r2SCAN meta-GGA predicts that TiAl (P-3m1, No. 164) has a DOS within ~0.2 eV of EF of 0.706 states/eV per atom, an average Fermi velocity of 3.982 10⁵ m/s, a direction-averaged Drude plasma frequency of 4.524 eV, an intraband plasma frequency ωp (E ∥ ab) of 5.242 eV, an unscreened plasma frequency along c of 2.534 eV and a (ρλ)_avg over directions of 11.03 10⁻¹⁶ Ω m².
r2SCAN meta-GGA predicts that SiTi3N2 (Amm2) has a DOS within ~0.2 eV of EF of 0.556 states/eV per atom, a shear modulus (VRH average) of 34.17 GPa, a modulus of elasticity (Hill average) of 95.68 GPa, a direction-averaged Drude plasma frequency of 3.033 eV, a (ρλ)_avg over directions of 16.09 10⁻¹⁶ Ω m² and a νH of 0.400.